First-principles data

α-cristobalite SiO2 cut along the (101) plane and hydroxylated to 4.9 Q³ Si–OH groups per nm², etch step (*O)3Si(NH2) + H2O(g) → (*O)2Si(NH2)(OH) + *OH (H2O breaking the Si-O back bond), 1.63 nm² cell by HSE06-D3(BJ)//r2SCAN+rVV10 with a ωB97M-V cluster correction (remark: not checked against measurements) → adsorption energy before reaction (negative if bound) -0.69 eV
MgO, Pd_Mg center, net spin 1 μB at charge +1 and 2 μB at charge 0 by HSE06 hybrid DFT (remark: such values missed their lab check) → emission width at 0 K (electron capture at charge +1) 0.83 eV
MgZnO2 (Pmc21), Sb on Mg's site, an ordered alloy by r2SCAN with HSE06 band edges (remark: an unsure finite-size correction) → zero phonon line (electron capture at charge +3) 2.10 eV, relaxation energy (electron capture at charge +3) 1.00 eV, mean phonon energy (electron capture at charge +3) 56 meV, lower bound on the Huang Rhys factor (electron capture at charge +3) 18.0, classical barrier to nonradiative capture (electron capture at charge +3) 0.30 eV, emission width at 300 K (electron capture at charge +3) 0.63 eV
NbSi2 (#180), W_Nb center by PBEsol on r2SCAN geometries (remark: not checked against measurements) → solution energy (against bulk W and bulk Nb) 0.80 eV
bare β-Si3N4(0001), reaction SiH(NMe2)3 → SiH(NMe2)2* + NMe2* (dissociative adsorption), 1.50 nm² cell by r2SCAN+rVV10 → change in the cell's outward dipole (with the products adsorbed, from the surface before the step) 1.31 e Å
In_1 on W(211) by GGA-PBEsol → distance to the nearest W atom (at its lowest site) 2.85 Å, height above the clean surface's outermost atom (at its lowest site) 1.54 Å, Bader charge (at its lowest site) 0.01 e, magnitude of its Hirshfeld spin moment (at its lowest site) 0.00 μB
the reaction SiBr* → Br* + Si* on Mo(111) by harmonic transition-state theory on optB88-vdW//rev-vdW-DF2 (remark: the same calculation in rev-vdW-DF2 missed its lab check on barriers; no saddle, as the path falls straight to the products; a reactant or product has no intact minimum) → log10 of the backward rate constant in s⁻¹ (300 °C, per site at unit coverages) -0.5
HfO2 in the polar orthorhombic Pca2_1 structure with La replacing 3.12% and Y replacing 3.12% of the cations, charge-balanced by vacancies on 1.56% of the O sites, stress-free, one quasi-random Hf30LaYO63 cell, uniform polarization reversal with the polar and spacer layers swapping roles by GGA-PBEsol (remark: not checked against measurements) → energy of the reversed state relative to the start, with the dopants left in place 17.8 meV per formula unit, spontaneous polarization (half the charge switched along c) 48.6 μC/cm²
In2O3 (Ia-3) with Ce on 3.12% of the In sites (9.5×10²⁰ cm⁻³), periodic array of neutral dopants, site beside 6 O, at the undoped r2SCAN lattice, site symmetry 2, no spin-orbit coupling by r2SCAN meta-GGA (remark: not checked against measurements; another form is close in energy, and other methods may prefer it; one dopant per cell can't show mixed charge states; dopant states pin the Fermi level, so the carrier count is an estimate) → number of free electrons per dopant 0.45
ZrSiO4 (#141), N_O center, net spin 1 μB at charge +2 and 0 μB at charge +1, in a metastable form at charge +1 by DD-r2SCAN (remark: one charge is never the lowest (negative U); the same atoms are lower as another defect) → mass-weighted displacement ΔQ between the charge states (+2/+1) 1.84 amu^½ Å, largest displacement of an atom between the charge states (+2/+1) 0.12 Å
TiB2 (P6/mmm), Rh migration by the vacancy mechanism, on Ti's site, paired with a vacancy of Ti by r2SCAN meta-GGA → Bader charge of Rh (in the lowest state) 0.13 e, magnetic moment of Rh (in the lowest state) 0 μB, relaxation volume (in the lowest state) -1.4 Å³, shortest Rh-B distance (in the lowest state) 2.33 Å, shortest Rh-Ti distance (in the lowest state) 2.99 Å
GaN, nearest-neighbor P_N–F_i pair, charge +3, C1 symmetry, local vibrational mode: the 2nd highest of 5, in a phonon gap by r2SCAN meta-GGA (remark: the structure may be metastable in r2SCAN) → share of the mode's kinetic energy (on an N 1.78 Å from the defect's P) 0.44, share of the mode's kinetic energy (on an N 1.71 Å from the defect's P) 0.29, share of the mode's kinetic energy (on the defect's P) 0.06, share of the mode's kinetic energy (on the defect's F) 0.05
gas-phase dissociative ionization e⁻ + V(OH)(OEt)3 → V(OEt)3 + OH⁺ + 2 e⁻ by PBE0-D3(BJ)//ωB97X-D3(BJ) (remark: not checked against measurements) → thermochemical threshold energy at 0 K 16.82 eV
ordered Hf0.5Zr0.5O2 (#4), Au_Hf center, an ordered alloy, with the pure elements as reservoirs by rev-vdW-DF2 with HSE06 band edges (remark: not checked against measurements) → formation energy with Fermi level in mid gap 10.82 eV, most stable charge with Fermi level in mid gap -1 e
an O vacancy near the interface of SiO2 on the polar faces of Al0.25Ga0.75N, 3.0 Å into the amorphous SiO2 from interface 1, the metal face, (0001), of Al0.25Ga0.75N against SiO2, total charge 0, reaction: Si-Si + a free H atom → Si• + H-Si, or a bridge of H by HSE06 hybrid DFT (remark: one path at one site in one model; not checked against measurements) → forward barrier 0.21 eV, reverse barrier 0.81 eV, reaction energy (final less initial state) -0.61 eV
reaction Ir(MeCp)(cod)* → Ir(cyclo[C(CH2)CHCHCHCH])(cod)* + H* on Ir(211) precovered with 7.7 O per nm², 1.82 nm² cell, cod: 1,5-cyclooctadiene by optB88-vdW//rev-vdW-DF2 (remark: the same calculation in rev-vdW-DF2 missed its lab check on clean surfaces' barriers) → energy of the transition state relative to the gas-phase reactant -1.24 eV